First-principles data

amorphous InGaZnO$_4$ (a-InGaZnO$_4$), In atom (neighbours O at 2.06, 2.09, 2.11, 2.17 and 2.18 Å; nearest metal Ga at 2.91 Å; 2.55 Å from the defect) at interstitial H (charge +1; as a hydroxyl; nearest metals In at 2.6 Å, In at 2.6 Å, In at 2.8 Å, Ga at 3.3 Å and In at 3.3 Å) by r2SCAN ΔSCF (remark: not checked against measurements; a learned potential made the glass; without the cell's charged background, about 0.2 eV higher per unit of positive charge) -> ΔE$_B$(In 3d) with respect to the pristine-film In average 0.09 eV